First-principles data

SiO$_2$(001) [P4$_1$2$_1$2] on a cubic HfN(100) substrate
functional: r2SCAN+rVV10
remark: an idealized interface; this method failed its lab check
clamped-ion interfacial 1/C: 3.4 m²/F
additional equivalent oxide thickness (EOT) with clamped ions: 1.2 Å

orthorhombic LaScO$_3$(100) on a cubic Ir(100) substrate
functional: r2SCAN+rVV10
remark: an idealized interface; this method failed its lab check
clamped-ion interfacial 1/C: -0.7 m²/F
additional equivalent oxide thickness (EOT) with clamped ions: -0.2 Å

monoclinic HfO$_2$(10$\bar{1}$) on a cubic Fe(110) substrate
functional: r2SCAN+rVV10
remark: an idealized interface; this method failed its lab check
clamped-ion interfacial 1/C: -0.5 m²/F
additional equivalent oxide thickness (EOT) with clamped ions: -0.2 Å

P-3m1 Ca(OH)2(0001) on Fm-3m Pt(111), which rearranged
functional: r2SCAN+rVV10
remark: an idealized interface; this method failed its lab check
clamped-ion interfacial 1/C: -1.0 m²/F
additional equivalent oxide thickness (EOT) with clamped ions: -0.3 Å

F-43m BN(110) on Fm-3m Pd(100)
functional: r2SCAN+rVV10
remark: an idealized interface; this method failed its lab check
clamped-ion interfacial 1/C: -1.6 m²/F
additional equivalent oxide thickness (EOT) with clamped ions: -0.5 Å

orthorhombic CaZrO$_3$(001) on a cubic NiAl(110) substrate
functional: r2SCAN+rVV10
remark: an idealized interface; this method failed its lab check
clamped-ion interfacial 1/C: 0.9 m²/F
additional equivalent oxide thickness (EOT) with clamped ions: 0.3 Å

SiO$_2$(001) [I$\bar{4}$2d] on a tetragonal MoO$_2$(001) substrate
functional: r2SCAN+rVV10
remark: an idealized interface; this method failed its lab check
clamped-ion interfacial 1/C: -1.5 m²/F
additional equivalent oxide thickness (EOT) with clamped ions: -0.5 Å

orthorhombic SrHfO$_3$(010) on an orthorhombic SrRuO$_3$(010) substrate
functional: r2SCAN+rVV10
remark: an idealized interface; this method failed its lab check
clamped-ion interfacial 1/C: -0.2 m²/F
additional equivalent oxide thickness (EOT) with clamped ions: -0.1 Å

ferroelectric orthorhombic HfO$_2$(210) on a 1L WSe$_2$ substrate
functional: r2SCAN+rVV10
remark: an idealized interface; this method failed its lab check
clamped-ion interfacial 1/C: 8.9 m²/F
additional equivalent oxide thickness (EOT) with clamped ions: 3.1 Å

epitaxial SrZrO$_3$ on a Ge(001) substrate, with 6 added O atoms
functional: r2SCAN+rVV10
remark: an idealized interface; not checked against measurements
clamped-ion interfacial 1/C: 5.5 m²/F
additional equivalent oxide thickness (EOT) with clamped ions: 1.9 Å

orthorhombic Si$_2$CN$_4$(100) on a cubic FeCo(110) substrate
functional: r2SCAN+rVV10
remark: an idealized interface; this method failed its lab check
clamped-ion interfacial 1/C: -2.8 m²/F
additional equivalent oxide thickness (EOT) with clamped ions: -1.0 Å

Pnma LaYO3(110) on monolayer WSe2
functional: r2SCAN+rVV10
remark: an idealized interface; this method failed its lab check
clamped-ion interfacial 1/C: 10.2 m²/F
additional equivalent oxide thickness (EOT) with clamped ions: 3.5 Å

tetragonal BaTiO$_3$(210) (distorted by relaxation) on a cubic RuAl(110) substrate
functional: r2SCAN+rVV10
remark: an idealized interface; this method failed its lab check
clamped-ion interfacial 1/C: -1.4 m²/F
additional equivalent oxide thickness (EOT) with clamped ions: -0.5 Å

cubic SrF$_2$(111) on a tetragonal MoO$_2$(001) substrate
functional: r2SCAN+rVV10
remark: an idealized interface; this method failed its lab check
clamped-ion interfacial 1/C: 3.7 m²/F
additional equivalent oxide thickness (EOT) with clamped ions: 1.3 Å

trigonal La$_2$O$_3$(0001) on a fcc Pt(100) substrate
functional: r2SCAN+rVV10
remark: an idealized interface; this method failed its lab check
clamped-ion interfacial 1/C: 0.1 m²/F
additional equivalent oxide thickness (EOT) with clamped ions: 0.0 Å

X$_1$-La$_2$SiO$_5$(010) on a cubic TaC(100) substrate
functional: r2SCAN+rVV10
remark: an idealized interface; this method failed its lab check
clamped-ion interfacial 1/C: 1.9 m²/F
additional equivalent oxide thickness (EOT) with clamped ions: 0.7 Å